| Formula | Space group | System | Functional | Work function φ [eV] |
|---|---|---|---|---|
| Nb5GeB2 | I4/mcm | (001) surface | r2SCAN meta-GGA | 4.5 |